Pd3Sn [Pmmn, #59], lattice parameters set to Cu3Sn values by HSE06 (remark: without LO-TO splitting) → highest phonon wavenumber at q = 0 (without LO–TO splitting) 273 1/cm
MoNi5 [Cmmm, #65], at 8 GPa by r2SCAN+SOC → average DOS within approximately ±0.2 eV of the Fermi level 0.847 states/eV per atom